In$_5$Ga$_3$As$_5$Sb$_3$ (R3m) | PBEsol | V/N 28 Å³ per atom
Mg$_2$YPO$_6$ (R3) | PBEsol | V/N 10 Å³ per atom